Simulation summary

crystal; system; functional; remark; quadrupole coupling C_Q of ¹⁷O [MHz]; field-gradient asymmetry η
low-density a-InGaZnO4 model with ρ = 5.53 g·cm⁻³; "O atom (of a hydroxyl; neighbours Zn at 2.02 Å (which has 4 O), Zn at 2.06 Å (4 O), Zn at 2.10 Å (4 O); H at 0.972 Å; 0.97 Å from the defect) at interstitial H (charge -1; as a hydroxyl; nearest metals Zn at 2.4 Å, Zn at 2.5 Å, Zn at 2.6 Å, In at 3.3 Å and Ga at 3.4 Å)"; LAK on r2SCAN geometries; "such values missed their lab check; a learned potential made the glass; it may ionize in a larger cell; metals trap two of the electrons, and in HSE06 such forms are almost never as stable as charge +1; includes a lasting rearrangement of the glass"; -6.53; 0.35